Crystal, Symmetry, Case, Functional, Remark, V/N [A^3/atom]
SnSi3, "P3m1, No. 156", -, GFN1-xTB (tight binding), -, 24.2
Na2YKI5Br, P1, -, r²SCAN, -, 41.3
Ga3In2N5, "I-4m2, No. 119", external pressure of 2 GPa, PBEsol, -, 12.8
Zn2SSe, "P-4m2, No. 115", external pressure of 1.5 GPa, SCAN, doubtful: the cell isn't fully relaxed, 20.5
Pb3Mn4Ba2Ge, "Amm2, No. 38", -, r²SCAN, not the ground state, 27.3
Ca4O3, "P-43m, No. 215", -, BEEF-vdW, -, 22.0
CoPt3Fe2, "C2/m, No. 12", -, N12, -, 13.3
β-Mo2HfO8, -, uniaxial strain ∥ [100]: +1.5%, PET-OMat-S (machine-learned potential), -, 13.3
NaSrBa2, "Pmmm, No. 47", -, PET-MAD-S 1.6 (machine-learned potential), doubtful: it relaxed to a cell whose proportions differ from the given one's by over 8%, 54.9
AgCuLa2Mg2P4, "Cm, No. 8", -, PET-OMAD-S (machine-learned potential), -, 20.6
Mg2SrP2, "I4/mmm, No. 139", -, TM, -, 22.0
AgCuTi, "P63/mmc, No. 194", -, HSE06, -, 15.1